Computed values

With r2SCAN meta-GGA, we obtain for Na2Ca2(CO3)3 (Amm2) a C rms displacement from equilibrium along a, ⟨u_a²⟩^(1/2), at 298 K of 0.090 Å, a square root of the b-axis mean-square displacement of C at 298 K of 0.090 Å, a u_rms of C along c at 298 K of 0.088 Å, an O rms displacement from equilibrium along a, ⟨u_a²⟩^(1/2), at 298 K of 0.115 Å, a square root of the b-axis mean-square displacement of O at 298 K of 0.104 Å and a u_rms of O along c at 298 K of 0.112 Å.